Simulation summary

formula, case, functional, remark, result
bare W(110), "reaction Ru(EtCp)2 → Ru(EtCp)* + EtCp* (Ru(EtCp)2 = bis(ethylcyclopentadienyl)ruthenium) at a full inhibitor layer of aniline (bound by aniline → C6H6N* + ½ H2; 2.7 per nm²), 1.48 nm² cell", optB88-vdW//r²SCAN+rVV10, "not checked against measurements; a structure isn't fully relaxed; from a constrained structure, not a true saddle", "apparent barrier (transition state vs. separated reactants) 4.12 eV; reaction barrier from the adsorbed state 5.29 eV; change in transition-state energy due to the inhibitor (inhibited − uninhibited, most favorable site on each) 6.88 eV"
bare TiN(100), "reaction [CH3O3S]* + Mo(CO)6 → [CH3O3S]Mo(CO)5* + CO at a full inhibitor layer of methanesulfonic acid (bound by MeSO3H → CH3SO3* + ½ H2; 5.6 per nm²), 1.78 nm² cell", r²SCAN+rVV10, not checked against measurements, apparent barrier (transition state vs. separated reactants) 1.12 eV; reaction barrier from the adsorbed state 1.49 eV; energy of the adsorbed products relative to the separated reactants 0.75 eV; reaction energy from the separated reactants to the separated products 0.77 eV
a-HfO2 slab with 6.7 surface OH per nm², "reaction [C6H6N]* + HfCpCl3 → Cl* + [C6H6N]Hf(C5H5)Cl2 (HfCpCl3 = trichloro(cyclopentadienyl)hafnium) at a full inhibitor layer of aniline (bound by aniline + OH* → C6H6N* + H2O; 4.2 per nm²), in-plane cell area 1.19 nm²", r²SCAN+rVV10, not checked against measurements; one patch of a glass that a learned potential made, apparent barrier (transition state vs. separated reactants) 0.75 eV; reaction barrier from the adsorbed state 1.35 eV; energy of the adsorbed products relative to the separated reactants -0.76 eV; reaction energy from the separated reactants to the separated products 0.08 eV
a-Al2O3 slab with 7.2 surface OH per nm², "reaction O-H* + MoO2(acac)2 → O-MoO2(acac)* + Hacac (MoO2(acac)2 = bis(acetylacetonato)dioxomolybdenum) at a full inhibitor layer of (dimethylamino)trimethylsilane (bound by SiMe3(NMe2) + H* → SiC3H9* + C2H7N; 2.7 per nm²), in-plane cell area 1.11 nm²", HSE06-D3(BJ)//r²SCAN+rVV10, "not checked against measurements; from a constrained structure, not a true saddle; one patch of a glass that a learned potential made; the slab has a lower form; the true top may be higher", apparent barrier (transition state vs. separated reactants) 0.63 eV; reaction barrier from the adsorbed state 1.64 eV
amorphous SiO2 with 4.1 OH per nm², "reaction O-H* + AlHMe2 → O-AlHMe* + CH4 (AlHMe2 = hydridodimethylaluminium) at a full inhibitor layer of (dimethylamino)trimethylsilane (bound by SiMe3(NMe2) + H* → SiC3H9* + C2H7N; 2.8 per nm²), 1.45 nm² cell", optB88-vdW//r²SCAN+rVV10, not checked against measurements; one patch of a glass that a learned potential made; the slab has a lower form, "apparent barrier (transition state vs. separated reactants) 0.02 eV; reaction barrier from the adsorbed state 0.81 eV; change in transition-state energy due to the inhibitor (inhibited − uninhibited, most favorable site on each) 0.94 eV; energy of the adsorbed products relative to the separated reactants -1.99 eV; reaction energy from the separated reactants to the separated products -2.04 eV"
bare Ru(0001), "reaction [C6H17N2Si]* + Ru(acac)3 → acac* + [C6H17N2Si]Ru(acac)2* (Ru(acac)3 = tris(acetylacetonato)ruthenium) at a full inhibitor layer of bis(dimethylamino)dimethylsilane (bound by SiMe2(NMe2)2 → SiC6H17N2* + ½ H2; 1.9 per nm²), 1.57 nm² cell", optB88-vdW//r²SCAN+rVV10, "not checked against measurements; from a constrained structure, not a true saddle", apparent barrier (transition state vs. separated reactants) 2.16 eV; reaction barrier from the adsorbed state 3.59 eV
bare cubic-phase TaN(100) with a distortion, "reaction HfCl4 → HfCl3* + Cl* at a full inhibitor layer of (dimethylamino)trimethylsilane (bound by SiMe3(NMe2) → SiC5H14N* + ½ H2; 1.9 per nm²), less one molecule per cell,, in-plane cell area 1.54 nm²", r²SCAN+rVV10, not checked against measurements; its electronic state is in doubt; the ideal slab's distortion is peculiar to this cell, apparent barrier (transition state vs. separated reactants) -2.77 eV; reaction barrier from the adsorbed state 0.50 eV; energy of the adsorbed products relative to the separated reactants -3.22 eV
a-Ta2O5 at 4.7 OH nm⁻² with surface-bound O-Ru(EtCp)* from the Ru(EtCp)(dmpd) + O-H* ligand-exchange step with Hdmpd elimination, "reaction Ru(EtCp)* + H2 → RuH* + EtCpH, in-plane cell area 1.27 nm²", rev-vdW-DF2//r²SCAN+rVV10, "not checked against measurements; from a constrained structure, not a true saddle; one patch of a glass that a learned potential made; the precursor's own reaction is doubtful; the slab has a lower form", apparent barrier (transition state vs. separated reactants) 0.40 eV